Computed values

Formula, Symmetry, System, Functional, Remark, Result
rhombohedral ZnCd₆S₇, "R3, No. 146", "V_Cd⁰ (site 2 of 2), 28-site supercell, all Δμ = 0 relative to the elemental phases", r2SCAN+rVV10, doubtful: it includes the strain energy of another functional's geometry, formation energy 4.43 eV
rhombohedral ordered YSc₀.₅Ga₀.₅N₂, "R3m, No. 160", "Oᵢ⁰, simulation box of 32 atoms", DFT (PBEsol), -, largest shift of a host atom 0.487 Å